Calculated properties

[HSE06 on r2SCAN geometries] amorphous indium gallium zinc oxide with an atomic ratio of In:Ga:Zn = 1:3:6, O atom (bonded to 1 In and 3 Zn at 1.92 to 2.24 Å), sample 5, generated by quenching, no defect introduced (remark: such values missed their lab check; a learned potential made the glass): C_Q (e²qQ/h) of ¹⁷O = -2.26 MHz
[LAK on r2SCAN geometries] amorphous Ga-Zn oxide (Ga:Zn = 5:1), O atom (bonded to 3 Ga; 3.59 Å from the defect) at interstitial H (charge +1; as a hydroxyl; nearest metals Ga at 2.3 Å, Ga at 2.5 Å, Zn at 2.6 Å, Ga at 2.6 Å and Zn at 3.1 Å) (remark: such values missed their lab check; a learned potential made the glass): C_Q (e²qQ/h) of ¹⁷O = -5.46 MHz